Calculated properties

| Compound | Symmetry | Method | Result |
|---|---|---|---|
| fergusonite YNbO4 | C2/c, monoclinic | DFT (PBEsol) | mean interatomic distance between yttrium and its 8 nearest neighbouring atoms 2.342 angstrom |
| YAlTaNbO8 | P2, monoclinic | DFT (PBE) | mean interatomic distance between yttrium and its 8 nearest neighbouring atoms 2.485 angstrom; mean interatomic distance between aluminum and its 8 nearest neighbouring atoms 2.309 angstrom |
| LaYTaNbO8 | C2 | r2SCAN meta-GGA | mean interatomic distance between yttrium and its 8 nearest neighbouring atoms 2.392 angstrom |
| LaYZr2O7 | Imma, orthorhombic | r2SCAN meta-GGA | mean interatomic distance between yttrium and its 8 nearest neighbouring atoms 2.478 angstrom |